Crystal, Functional, "Electrons per atom (filled shells, H 1s)", "Band centre from the valence band top (filled shells, H 1s) [eV]", "Electrons per atom (filled shells, B 2p)", "Band centre from the valence band top (filled shells, B 2p) [eV]", "Electrons per atom (filled shells, O 2p)", "Band centre from the valence band top (filled shells, O 2p) [eV]"
solongoite Ca2[B3O4(OH)4]Cl, r2SCAN, 0.3, -6.19, 1.1, -5.07, 5.0, -2.92